DFT results

[r2SCAN] In6BAs7 (R3m): mean atomic volume = 26.5 Å³/atom
[LDA+SOC] ordered Sc2Hf0.5Ti0.5In3 (I4/mmm), (001) in-plane biaxial strain of +2.25%: density of states N(E) averaged over approximately E_F ± 0.4 eV = 0.940 states/eV per atom, largest local spin magnetic moment μ_spin = 0.008 μ_B
[r2SCAN] lithium strontium phosphide LiSrP (P-6m2), (11-20) in-plane biaxial strain of -2.4% (remark: without LO-TO splitting): highest-frequency Γ mode without LO–TO splitting = 456 1/cm
[vdW-DF3-opt2] BaSbSi (P-6m2): calculated bandgap = 0.00 eV
[PBEsol] intermetallic Hf2Cr3Mn (R-3m): second-order elastic constant C33 = 319.9 GPa, second-order elastic constant C44 = 74.60 GPa, ν_VRH = 0.341, longitudinal sound speed in the polycrystalline material = 5.298 km s⁻¹, transverse sound velocity v_t of the polycrystalline aggregate = 2.605 km s⁻¹, Debye temperature from elastic wave velocities = 360.3 K
[MS0] MoAs2 (molybdenum diarsenide) (Cmc2_1) (remark: doubtful: it includes the strain energy of another functional's geometry): formation energy from the elements = -0.24 eV atom⁻¹
[PBEsol+D3(BJ)] ordered CsNaS0.5Te0.5 (P4mm): mean atomic volume = 31.7 Å³/atom
[HSE06] ScN (scandium nitride) (P-6m2): frequency of the lowest Γ-point optical mode (negative values denote imaginary frequencies) = 83.85 1/cm
[PET-OMat-S+D3(BJ) (machine-learned potential)] S3Sb6Se2Te4 (Cm): formation energy from the elements = -0.22 eV atom⁻¹
[rMS-RPBEl] AsIr2O8P (Imm2) (remark: doubtful: the cell and its end members may not have kept one structure): mixing enthalpy with respect to I41md IrAsO4 and I41md IrPO4 = 11.02 meV per atom
[PBEsol+D3(BJ)] Ca2N2Se (C2/c): formation energy from the elements = -1.24 eV atom⁻¹
[PET-OMAD-S (machine-learned potential)] sodium scandium silver chloride NaScAg2Cl6 (R3): second-order elastic constant C44 = 8.97 GPa, ν_VRH = 0.381, longitudinal sound speed in the polycrystalline material = 3.563 km s⁻¹, transverse sound velocity v_t of the polycrystalline aggregate = 1.564 km s⁻¹, Debye temperature from elastic wave velocities = 184.2 K